First-principles data

W₀.₂₅Mo₀.₇₅Se₂/WSe₂ bilayer
functional: HSE06 with r2SCAN's spin-orbit shift
calculated lower sheet's gap: 1.720 eV
calculated upper sheet's gap: 1.776 eV

crystalline Ti₃HfN₄ gate electrode on a-Al₂O₃
functional: r2SCAN
remark: a learned potential made the glass; this method failed its lab check
effective work function: 3.058 eV

In(101)/PtCoO₂(11−20) (delafossite structure) interface
functional: r2SCAN+rVV10
remark: this method failed its lab check
work of separation: 2.07 J/m²
work of adhesion (at most twice the metal's surface energy): 1.03 J/m²
contact angle: 0 degrees

amorphous Hf0.5Ti0.5O1.22N0.52 on Si
functional: r2SCAN
remark: a learned potential made the glass; this method failed its lab check
insulator density: 6.718 g/cm³
insulator's optical permittivity: 5.600